DFT results

When gaseous Ir(hfac)(cod) (name: (1,5-cyclooctadiene)(hexafluoroacetylacetonato)iridium) is calculated with ωB97M-V without VV10//ωB97X-D3(BJ), the dipole moment is 2.33 D.
When gaseous Bi(OtBu)3 (from the crystal with space group P63, 6 formula units per primitive cell) is calculated with rev-vdW-DF2, the dipole moment is 1.55 D, the lowest harmonic wavenumber is 23 cm-1 and the mean Bi-O bond length is 2.101 Å.
When gaseous RhH(NH2)Cl3 is calculated with ωB97X-D3(BJ) (remark: a species has a lower, rearranged form), the dipole moment is 4.60 D.
We ran ωB97X-D3(BJ) on gaseous OsO3(OH)Cl and found that its dipole moment is 0.68 D.
We ran ωB97X-D3(BJ) on gaseous Al(SiCl2CH3)(CH3)Cl and found that its dipole moment is 0.70 D.
We ran rev-vdW-DF2 on gaseous ZnC6H14O, the monomer of Zn4(OtBu)4(Et)4 (from the crystal with space group P-1, 2 formula units per primitive cell, an ordered model of a disordered crystal) and found that its dipole moment is 1.45 D.
When gaseous Sn(iPr)(NMe2)3 is calculated with PBE0-D3(BJ), the dipole moment is 1.28 D, the HOMO energy is -5.60 eV, the calculated HOMO-LUMO gap is 5.30 eV, the zero-point energy is 886.8 kJ/mol, the standard entropy at 298 K is 611 J/(mol K) and the harmonic wavenumber of the strongest infrared band is 2944 cm-1.
We ran PBE0-D3(BJ) on gaseous Hf(MeCp)(OMe)3 and found that its dipole moment is 1.28 D, its HOMO energy is -6.66 eV, its calculated HOMO-LUMO gap is 6.44 eV, its zero-point energy is 619.2 kJ/mol, its standard entropy at 298 K is 580 J/(mol K) and its harmonic wavenumber of the strongest infrared band is 1221 cm-1.
When an isolated system of one neutral carbon atom and one neutral gold atom (μ < 0 if Au is δ−, lowest-energy electronic solution found) is calculated with scalar-relativistic r²SCAN, the dipole moment (1.1 Å apart) is -0.49 D, the dipole moment (1.2 Å apart) is 0.14 D, the dipole moment (1.3 Å apart) is 0.69 D, the dipole moment (1.4 Å apart) is 1.12 D, the dipole moment (1.5 Å apart) is 1.43 D and the dipole moment (1.6 Å apart) is 1.62 D.
We ran ωB97M-V without VV10//ωB97X-D3(BJ) on gaseous GaF2Cl (name: chlorodifluorogallium) and found that its dipole moment is 1.11 D.
When gaseous W(OMe) (name: methoxotungsten) is calculated with ωB97M-V without VV10//ωB97X-D3(BJ) (remark: a ground state's spin is unsure), the dipole moment is 1.38 D.
We ran rev-vdW-DF2 on gaseous Ga(C5H11N)Cl3 (C5H11N has SMILES C1CCNCC1) (from the crystal with space group P-1, 2 formula units per primitive cell) and found that its dipole moment is 7.70 D, its lowest harmonic wavenumber is 33 cm-1, its mean Ga-Cl bond length is 2.169 Å and its mean Ga-N bond length is 2.057 Å.
We ran ωB97M-V without VV10//ωB97X-D3(BJ) on gaseous Co(EtCp)H (name: (ethylcyclopentadienyl)hydridocobalt) and found that its dipole moment is 1.70 D.
We ran scalar-relativistic r²SCAN on an isolated system of one neutral aluminum atom and one neutral iodine atom (μ < 0 if I is δ−, lowest-energy electronic solution found) and found that its dipole moment (2 Å apart) is 1.73 D and its dipole moment (2.2 Å apart) is 0.64 D.
When an isolated pair of neutral Be and Os atoms (lowest electronic state found, positive if the Os end is positive) is calculated with scalar-relativistic r²SCAN, the dipole moment (0.45 Å apart) is 1.75 D, the dipole moment (0.5 Å apart) is 1.93 D, the dipole moment (0.6 Å apart) is 2.32 D, the dipole moment (0.7 Å apart) is 2.55 D, the dipole moment (0.8 Å apart) is 2.58 D and the dipole moment (0.9 Å apart) is 2.48 D.
We ran PBE0-D3(BJ) on gaseous Cu(OMe) and found that its dipole moment is 3.50 D, its HOMO energy is -6.34 eV, its calculated HOMO-LUMO gap is 3.73 eV, its zero-point energy is 106.6 kJ/mol, its standard entropy at 298 K is 286 J/(mol K) and its harmonic wavenumber of the strongest infrared band is 1114 cm-1.
We ran PBE0-D3(BJ) on gaseous TiCp2F2 and found that its dipole moment is 3.23 D, its HOMO energy is -6.72 eV, its calculated HOMO-LUMO gap is 5.15 eV, its zero-point energy is 459.5 kJ/mol, its standard entropy at 298 K is 439 J/(mol K) and its harmonic wavenumber of the strongest infrared band is 832 cm-1.
We ran rev-vdW-DF2 on gaseous W(C7H7O2)(allyl)(CO)2 (C7H7O2 has SMILES COC([O-])=C1C=CC=C1) (from the crystal with space group C2/c, 4 formula units per primitive cell, hypothetical packing copied from the Mo analogue) and found that its dipole moment is 4.06 D and its mean W-C bond length is 2.261 Å.
When an isolated system of one neutral helium atom and one neutral indium atom (μ < 0 if In is δ−, lowest-energy electronic solution found) is calculated with scalar-relativistic r²SCAN, the dipole moment (0.7 Å apart) is -2.49 D, the dipole moment (0.8 Å apart) is -3.13 D, the dipole moment (0.9 Å apart) is -3.33 D, the dipole moment (1 Å apart) is -3.23 D, the dipole moment (1.1 Å apart) is -3.03 D and the dipole moment (1.2 Å apart) is -2.80 D.
When gaseous SbH2Ph (name: dihydrido(phenyl)antimony) is calculated with ωB97M-V without VV10//ωB97X-D3(BJ), the dipole moment is 0.77 D.
When gaseous [Al(NH2)3]2 is calculated with PBE0-D3(BJ), the dipole moment is 0.15 D, the HOMO energy is -6.43 eV, the calculated HOMO-LUMO gap is 5.86 eV, the zero-point energy is 413.2 kJ/mol, the standard entropy at 298 K is 481 J/(mol K) and the harmonic wavenumber of the strongest infrared band is 830 cm-1.
When gaseous MoO2(CH3O)F is calculated with ωB97X-D3(BJ), the dipole moment is 3.67 D.
When an isolated system of one neutral xenon atom and one neutral lutetium atom (μ < 0 if Lu is δ−, lowest-energy electronic solution found) is calculated with scalar-relativistic r²SCAN, the dipole moment (0.9 Å apart) is -1.91 D, the dipole moment (1 Å apart) is -1.73 D, the dipole moment (1.1 Å apart) is -2.26 D, the dipole moment (1.2 Å apart) is -1.45 D, the dipole moment (1.3 Å apart) is -0.78 D and the dipole moment (1.4 Å apart) is 0.15 D.
We ran ωB97M-V without VV10//ωB97X-D3(BJ) on gaseous GaMe2(NEt2) (name: (diethylamido)dimethylgallium) and found that its dipole moment is 0.02 D.